First-principles data

Within PBEsol ΔSCF on r2SCAN+rVV10 geometries, a surface Ru atom (bonded to 9 Ru, and to Cl of the adsorbate; 1.2 Å below the adsorbate-free surface's top heavy atom) beside intact adsorbed GeCl4 on O-precovered Ru(0001) (0.25 ML, hcp sites, 2×2) (coverage = 0.99/nm2) (remark: its lab check passed, but had no case like this; at best metastable, as a reacted form is lower) is found to have a core-level Ru 3d5/2 binding energy (from the Fermi level, calibrated to one measured line) of 279.66 eV and a core-level Ru 3d5/2 binding-energy shift (relative to the substrate's own line) of -0.33 eV.